Computed values

## [Au(NH3)3(H2O)]³⁺ in aqueous solution, square planar, singlet
B3LYP-D4/C-PCM with no outer waters results
shortest bond length from Au to ammonia: 2.020 Å
longest bond length from Au to ammonia: 2.051 Å
Au–Ow bond distance: 2.055 Å